DFT results

amorphous InGaZnO4 with a low mass density of 5.24 g cm⁻³, 96 O atoms, no defects, quench #4 / r2SCAN meta-GGA (remark: such values missed their lab check; a learned potential made the glass) / mean absolute ¹⁷O quadrupolar coupling constant C_Q over all sites: 4.26 MHz / average absolute ¹⁷O NQCC (C_Q) across the 69 sites bonded to 3 metal cations: 4.96 MHz / average absolute ¹⁷O NQCC (C_Q) across the 27 sites bonded to 4 metal cations: 2.46 MHz